formula	symmetry	case	method	remark	result
Ni₆In₂N (nickel indium nitride)	Fm-3m	-	MACE-MPA-0 (machine-learned potential)	-	mean atomic volume 12.3 Å³ per atom
intermetallic LaYPd₅Ga₂	P4/mmm	Pb atom occupying a Ga lattice site, 1/8 substitution	optB88-vdW	doubtful: it includes the strain energy of another functional's geometry	substitution energy 1.56 eV
NbW2Ta	Immm	-	DFT-PBEsol	-	bulk elastic modulus 256 GPa
IrCo3	P-6m2	(11-20) surface, 5.2 Å film	MACE-MPA-0 (machine-learned potential)	-	surface energy per unit area 2.47 J/m²
Cl₄CrI₂V	C2/m	-	r²SCAN+rVV10	not the ground state	max. atomic spin moment m_s 2.856 μ_B
ZrSe3	P21/m	-	GFN1-xTB (tight binding)	-	theoretical energy separation between the highest filled and lowest empty states 0.130 eV
intermetallic TaW₂Mo	Imm2	-	vdW-DF3-opt1	-	electronic density of states near the Fermi level (within about 0.2 eV) 0.393 states/eV per atom; mean carrier speed at the Fermi energy 7.847 10⁵ m/s
BaIrNiCu	R3m	Ag substituting for Ir, 1 in 8	DFT-HSE06	doubtful: it includes the strain energy of another functional's geometry	substitution energy 0.31 eV
YRu₄P₂ (yttrium ruthenium phosphide)	P4₂/mnm	Os atom occupying a Ru lattice site, 1/16 substitution	r²SCAN+rVV10	-	substitution energy 0.43 eV
V3SeS3	Cm	-	DFT-PBEsol	-	electronic density of states near the Fermi level (within about 0.4 eV) 0.578 states/eV per atom; spin polarization P close to the Fermi level 12.53 %; max. atomic spin moment m_s 1.315 μ_B; energy relative to the composition-weighted average of V₃Se₄ and V₃S₄ in their C2/m forms -7.402 meV per atom
MgCoGe	P4/nmm	(100) surface, 9.6 Å film	r²SCAN+rVV10	-	surface energy per unit area 1.71 J/m²
Ca₃Ag₂Ge₄ (calcium silver germanide)	C2/m	(010) surface, 6.5 Å thick	DFT-PBEsol	-	vacuum work function 3.80 eV
BeZnCd₄Te₆ (beryllium zinc cadmium telluride)	Cm	-	DFT-PBEsol	-	electron effective mass m* 0.09 m₀
V7Pd	I4/mmm	Ni substituting for Pd, 1 in 4	DFT-PBEsol	-	electronic density of states near the Fermi level (within about 0.4 eV) 1.059 states/eV per atom
intermetallic Sc₃Au₃ZnSn₂	Amm2	-	vdW-DF3-opt2	-	electronic density of states near the Fermi level (within about 0.4 eV) 0.450 states/eV per atom
Cs₂F₅MoO	I4mm	(100) surface, 6.4 Å thick	DFT-HSE06	-	surface energy per unit area 0.11 J/m²